Calculated properties

HSE predicts that wurtzite GaN with Si on 12.5% of the cation sites and compensating vacancies on 4.17% of the cation sites (stress-free, one quasi-random Ga40Si6N48 cell, single domain) (remark: the same calculation in r2SCAN+rVV10 missed its lab check) has a piezoelectric constant d33 of 2.7 pm/V, a piezoelectric constant d31 of -1.3 pm/V, a piezoelectric constant d15 of -3.0 pm/V and a piezoelectric constant d33,f of a clamped film (along c) of 2.09 pm/V.